ordered CoGe0.375Si0.625 (R3), Ir incorporated on the Co sublattice (Ir_Co) (site 3 of 4), on 1 of 16 sublattice sites by HSE → calculated HOMO-LUMO energy gap ΔE_HL 0.000 eV
Zn5MgTe6 (P3m1), Au incorporated on the Zn sublattice (Au_Zn) (site 2 of 5), on 1 of 15 sublattice sites by HSE → calculated HOMO-LUMO energy gap ΔE_HL 0.000 eV